## α-alumina in No. 167, chlorine replacing oxygen neighboring magnesium replacing aluminum (Cl_O–Mg_Al), charge +1, spin 1/2, about C1 symmetry, nucleus: Al with 6 O at 1.82 to 2.03 Å, 1.86 Å from the atom with the most spin
PBEsol on HSE06 geometries results
remark: this charge is never the stable one
quadrupole coupling eQVzz/h of ²⁷Al: -3.48 MHz
net spin on the atom (in its Voronoi cell): -0.005 electrons

## wurtzite aluminum nitride, beryllium replacing aluminum neighboring a vacancy on the nitrogen sublattice (Be_Al–V_N), charge -1, spin 1/2, about Cs symmetry, nucleus: Al with 4 N at 1.86 to 1.91 Å, 5.86 Å from the atom with the most spin, mean of 2 alike
PBEsol on HSE06 geometries results
remark: the sign means little, as η is near 1
quadrupole coupling eQVzz/h of ²⁷Al: 2.70 MHz